Calculated properties

- gas-phase reaction ScMe3 → ScMe2 + Me: ωB97M(2)//PBE0-D3(BJ) (remark: not checked against measurements) bond dissociation enthalpy at 298 K 281.5 kJ/mol
- methylated amorphous SiO₂ with 2.8 Si-CH₃/nm² and 1.4 OH/nm² (model of SiOCH), inhibitor layer of (tert-butyl)(dimethylamino)dimethylsilane (bound by SiMe2(tBu)(NMe2) + H* → SiC6H15* + C2H7N), 1.45 nm² cell: ωB97M-V//r²SCAN+rVV10 (remark: r2SCAN+rVV10 missed its lab check on layers' densities and losses; one more molecule would fit; one patch of a glass that a learned potential made; the slab may have a lower form) reaction energy per added molecule (from 0 to 0.7 per nm²) -1.14 eV, reaction energy per added molecule (from 0.7 to 1.4 per nm²) -0.43 eV
- oxidation by aqueous H₂O₂ of the Si–Si bond in silicon modeled as a Si(SiH₃)₂(OH)–SiH₃ cluster, 3 further explicit waters, etchant at 1 mol/L, multistep oxidation: ωB97M-V/SMD//B3LYP-D4 (remark: this method missed its lab check) gas-phase electronic part of the Gibbs energy barrier at 25 °C 21.2 kJ/mol, continuum solvation part of the Gibbs energy barrier at 25 °C 22.1 kJ/mol, zero-point part of the Gibbs energy barrier at 25 °C 0.9 kJ/mol, thermal enthalpy part of the Gibbs energy barrier at 25 °C -4.7 kJ/mol, entropic (-TΔS) part of the Gibbs energy barrier at 25 °C 63.8 kJ/mol
- pair of neutral He and Fe atoms in vacuum, lowest electronic state found, relative to the separate atoms: scalar-relativistic MP2 (remark: not checked against measurements) interaction energy (0.05 Å apart) 10375.0 eV, interaction energy (0.07 Å apart) 6552.9 eV, interaction energy (0.1 Å apart) 3869.6 eV, interaction energy (0.125 Å apart) 2725.3 eV, interaction energy (0.15 Å apart) 2016.9 eV, interaction energy (0.2 Å apart) 1199.2 eV
- Mo_Co defect 2.1 Å beneath the Al/Co-terminated (110) surface of CoAl: BEEF-vdW on rescaled rev-vdW-DF2 geometries (remark: the same calculation in rev-vdW-DF2 missed its lab check on pure metals) substitution energy (Mo taken from solid Mo, Co returned to ferromagnetic solid Co) 1.74 eV, segregation energy (from the like site 4.1 Å deep, negative if this site is favored) -0.54 eV
- O out-diffusion at the Ir(111) surface, 1.7 O atoms/nm², from its most stable site up to 2.15 Å deep to that on the surface: BEEF-vdW on rescaled rev-vdW-DF2 geometries overall barrier (without zero-point energy) 0.03 eV
- homogeneous gas reaction in which RhCl(PF₃)₂ oxidatively adds NH₃ to afford RhH(NH₂)Cl(PF₃)₂: transition-state theory with Eckart tunneling on PBE0-D3(BJ)//ωB97X-D3(BJ) (remark: the same calculation in ωB97M-V missed its lab check on rates; may be far slower at low pressure; the pair may be trapped as a complex) log10 of the rate constant in cm³ molecule⁻¹ s⁻¹ (100 °C, high-pressure limit) -20.7, log10 of the rate constant in cm³ molecule⁻¹ s⁻¹ (200 °C, high-pressure limit) -19.2, log10 of the rate constant in cm³ molecule⁻¹ s⁻¹ (300 °C, high-pressure limit) -18.2, log10 of the rate constant in cm³ molecule⁻¹ s⁻¹ (400 °C, high-pressure limit) -17.4
- gas-phase dissociative electron attachment e⁻ + EtCpH → C5H5 (SMILES [C]1=CC=CC1) + C2H5⁻, parent molecule: 1-ethylcyclopentadiene: PBE0-D3(BJ)//ωB97X-D3(BJ) (remark: not checked against measurements) thermochemical threshold energy at 0 K 4.82 eV
- adsorption system of NF₃ on hydroxylated HfO₂(1̄11) (monoclinic phase), 2.3 terminal and 2.3 bridging OH nm^-2, coverage 0.76 per nm², reacted: split into NF (on O) and 2 × F (on Hf), 2 F-N bonds opened: rev-vdW-DF2//r²SCAN+rVV10 (remark: not checked against measurements; other products may be lower) reactive adsorption energy from the gas (negative if exothermic) -4.03 eV
- OH adsorbed on Al-terminated RuAl(100) precovered with 20.5 O per nm², 1.07 nm² cell: rev-vdW-DF2 (remark: this method missed its lab check on clean surfaces; the surface itself rearranges; the layer rearranges into a higher form than its reference, and a lower one may exist; an adsorbed state may be short-lived; the layer has a lower arrangement that the search missed; may include a further rebuilding of the surface) formation energy (against H2O(g) and H2(g)) -2.55 eV, change in adsorption energy from the clean surface (positive if weaker) -1.19 eV
- [Al(H₂O)₆]^3+ + CHO₂^- <=> [Al(CHO₂)(H₂O)₅]^2+ + H₂O (aqueous), ligand, in any protonation state: formate: LC-ωPBE-D3(BJ)/SMD//B3LYP-D4 with no outer waters (remark: the same calculation in ωB97M-V/SMD missed its lab check; the method's mean absolute error on like measurements is 8.8 log units) log10 of the binding constant at 25 °C 11.3
- Fe adatom on free-standing monolayer phosphorene: dielectric-dependent range-separated hybrid r²SCAN most stable charge with Fermi level in mid gap 0.00 e, highest stable charge 1 e, lowest stable charge -1 e
- Si, H–vacancy complex (Hᵢ–V_Si), net spin 1 μB at charge 0 and 2 μB at charge -1: HISS (remark: the spin is unsure; such values missed their lab check) relaxation energy (charge 0, from the geometry of charge -1) 0.14 eV, Huang Rhys factor (charge 0, from the geometry of charge -1) 9.7, effective phonon energy (charge 0, along the 0/-1 configuration coordinate) 14 meV, relaxation energy (charge -1, from the geometry of charge 0) 0.29 eV, Huang Rhys factor (charge -1, from the geometry of charge 0) 20, effective phonon energy (charge -1, along the 0/-1 configuration coordinate) 14 meV
- non-crystalline Si₃N₄ functionalized with NH₂ at 4.3 groups/nm² and NH at 4.3 groups/nm², F atom (bonded to Si of the surface; F-surface Si 1.61 Å) of reacted XeF2 (split into Xe (with no bond to the surface) and 2 × F (on Si)), coverage 0.86 per nm²: r²SCAN ΔSCF on r²SCAN+rVV10 geometries (remark: not checked against measurements; one small patch, and a learned potential made the glass; the surface is metastable, as it has a lower form; other products may be lower) core-level F 1s binding-energy shift (relative to F bonded to Xe in gaseous XeF2) -0.97 eV, initial-state part of the F 1s shift (relative to F bonded to Xe in gaseous XeF2) -0.61 eV, final-state (screening) part of the F 1s shift (relative to F bonded to Xe in gaseous XeF2) -0.36 eV
- aqueous [Ru(NH2OH)2(OH)(H2O)3]²⁺, octahedral, doublet, ligand bound by 2 amine N, protonated at O on N ×2; ligand, in any protonation state: hydroxylamine: ωB97M-V/SMD//B3LYP-D4 with no outer waters Wiberg bond order from Ru to the ligand's amine N 0.47, Wiberg bond order from Ru to hydroxide 0.74, lowest Wiberg bond order from Ru to water 0.27, highest Wiberg bond order from Ru to water 0.31
- the aqueous cleavage of the Si-H bond of Si-H on the dimer of a nine-atom cage cut from Si(100) and capped with H (a cluster model of silicon) by HF2⁻, 3 further explicit waters, etchant at 1 mol/L, associative path: ωB97M-V/SMD//B3LYP-D4 (remark: this method missed its lab check; the change with temperature is unreliable) Gibbs energy barrier at 80 °C (largest rise from the reactants or any minimum reached first) 120.9 kJ/mol, log10 of the Eyring rate per bond in s⁻¹ (80 °C, 1 mol/L of etchant) -5.0